Calculated properties

## K2ScH5 (No. 123), fixed K2AlH5 cell
HSE06 results
bulk modulus K: 34 GPa

## Rb2ZnSnTe4 (No. 121), fixed Rb2CdSnTe4 cell
PET-OMAD-S+D3(BJ) (machine-learned potential) results
bulk modulus K: 21 GPa

## Zr (Fm-3m)
PET-OMat-S (machine-learned potential) results
bulk modulus K: 83 GPa
expt.: Zr (P63/mmc): bulk modulus 89.8 GPa

## Sc5Co4Si (No. 123)
PBEsol results
bulk modulus K: 116 GPa

## YS (Fm-3m), on the lattice of LaS
PET-OMat-S (machine-learned potential) results
bulk modulus K: 40 GPa
expt.: unstrained YS (Fm-3m): bulk modulus 93 GPa

## NbSi (No. 65)
r2SCAN results
bulk modulus K: 173 GPa

## In4MnPd5 (No. 123), fixed Mg4MnPd5 cell
PBEsol results
bulk modulus K: 212 GPa

## La3Au2Si4 (No. 12)
PBEsol results
bulk modulus K: 98 GPa

## Ag3AlS4 (No. 121)
MACE-MPA-0 (machine-learned potential) results
bulk modulus K: 63 GPa

## MgTe (R3m)
PBE0-1/3 results
bulk modulus K: 38 GPa

## Pd3Ag2Pb (No. 65)
PET-OMat-S (machine-learned potential) results
bulk modulus K: 111 GPa

## Nb2FeIr3 (No. 65)
PBEsol results
bulk modulus K: 298 GPa